Computed values

| crystal | theory | remark | result |
|---|---|---|---|
| a-Se₆₅Sb₃₅ | r2SCAN with HSE06's shift | a learned potential made the glass; this method failed a lab check: Tauc gap, between like materials | calculated Tauc bandgap Eg 1.35 eV |
| a-SiO₂-Al₂O₃ (molar ratio 78:22) | a learned potential | - | density ρ 2.369 g/cm3; atomic number density 70.81 atoms/nm³; average cation coordination number 4.064 |
| amorphous Fe34Co26B24Zr16 | r²SCAN | a learned potential made the glass | density ρ 7.351 g/cm3; mean number of nearest neighbours 11.7; average distance between bonded atoms 2.528 Å; per-atom formation energy -0.130 eV atom⁻¹ |
| amorphous In₂O₃/Ga₂O₃-doped SnO₂ (11.7 mol% In₂O₃ and 5.3 mol% Ga₂O₃) | r2SCAN with HSE06's shift | a learned potential made the glass | refractive index at 633 nm 2.087 |
| a-Te₄₅Se₃₅Ge₂₀ | r²SCAN | a learned potential made the glass | low-frequency dielectric constant 17.7 |
| amorphous Sn51In23Si18Al8 oxide | r2SCAN with HSE06's shift | a learned potential made the glass | refractive index at 633 nm 1.967 |
| a-In₂O₃-ZnO-GeO₂ (molar ratio 44.9:43.5:11.6) | r2SCAN+rVV10 | a learned potential made the glass | density ρ 6.385 g/cm3; elastic modulus (E) 108 GPa; average cation coordination number 5.13; average distance between bonded atoms 2.091 Å; per-atom formation energy -1.72 eV atom⁻¹ |
| a-Te₅₈Ge₂₄As₁₈ | r2SCAN+rVV10 | a learned potential made the glass | density ρ 5.312 g/cm3; elastic modulus (E) 22.5 GPa; mean number of nearest neighbours 2.70; average distance between bonded atoms 2.636 Å; per-atom formation energy 0.0740 eV atom⁻¹ |
| a-Ta₂O₅-ZrO₂ (molar ratio 78.6:21.4) | r2SCAN+rVV10 | a learned potential made the glass | density ρ 7.349 g/cm3; elastic modulus (E) 95.2 GPa; average cation coordination number 5.72; average distance between bonded atoms 1.977 Å; per-atom formation energy -3.08 eV atom⁻¹ |
| a-C₃₉Si₆₁ (ρ = 2.537 g/cm³) | r2SCAN with HSE06's shift | a learned potential made the glass; this method failed a lab check: refractive index | refractive index at 633 nm 3.309 |
| a-SiO₂-MgO (molar ratio 53:47) | HSE | a learned potential made the glass | calculated band gap (tail states included) 5.42 eV |
| a-SiO₂-La₂O₃-MgO (molar ratio 60.2:20.5:19.3) | r²SCAN | a learned potential made the glass | low-frequency dielectric constant 12.2 |
| a-Se₅₉Te₂₁Ge₂₀ | r²SCAN | a learned potential made the glass | low-frequency dielectric constant 11.5 |
| a-Si (ρ = 2.075 g/cm³) | r²SCAN | a learned potential made the glass | low-frequency dielectric constant 14.6 |
| a-SnO₂-Al₂O₃-In₂O₃-SiO₂ (molar ratio 49.7:15.3:12.1:22.9) | r2SCAN+rVV10 | a learned potential made the glass | density ρ 5.126 g/cm3; elastic modulus (E) 111 GPa; average cation coordination number 5.15; average distance between bonded atoms 1.963 Å; per-atom formation energy -2.28 eV atom⁻¹ |
| a-Se₅₇As₂₄Si₁₃Ge₆ | a learned potential | - | density ρ 3.741 g/cm3; atomic number density 31.73 atoms/nm³; mean number of nearest neighbours per atom 2.625 |
| a-Te₈₅Ga₁₅ | r2SCAN+D3 | a learned potential made the glass | ΔE_form -0.0405 eV atom⁻¹ |
| a-SnO₂-In₂O₃-GeO₂-Al₂O₃ (molar ratio 54.8:14.3:26.2:4.8) | r2SCAN+rVV10 | a learned potential made the glass | density ρ 5.933 g/cm3; elastic modulus (E) 111 GPa; average cation coordination number 5.39; average distance between bonded atoms 2.023 Å; per-atom formation energy -1.85 eV atom⁻¹ |
| Co₅₆Ni₂₃B₂₁ metallic glass | r²SCAN | a learned potential made the glass | density ρ 8.357 g/cm3; mean number of nearest neighbours 12.1; average distance between bonded atoms 2.386 Å; per-atom formation energy 0.0173 eV atom⁻¹ |
| amorphous Ge63Zr30Bi7 oxide | r2SCAN with HSE06's shift | a learned potential made the glass | calculated Tauc bandgap Eg 4.80 eV; refractive index at 633 nm 1.891 |
| a-Al₂O₃-HfO₂-Y₂O₃-TiO₂ (molar ratio 24.6:32.4:16.2:26.8) | r2SCAN with HSE06's shift | a learned potential made the glass | calculated Tauc bandgap Eg 4.55 eV; refractive index at 633 nm 1.996 |
| a-Se₄₅Si₃₁As₂₄ | r2SCAN with HSE06's shift | a learned potential made the glass; this method failed a lab check: Tauc gap, between like materials | calculated Tauc bandgap Eg 1.95 eV |
| a-Ge₃₇Se₃₀Te₂₈Sb₅ | r2SCAN with HSE06's shift | a learned potential made the glass; this method failed a lab check: Tauc gap, between like materials | calculated Tauc bandgap Eg 0.791 eV |
| amorphous Hf53Nb28Zn19 oxide | r2SCAN with HSE06's shift | a learned potential made the glass | calculated Tauc bandgap Eg 4.29 eV; refractive index at 633 nm 2.163 |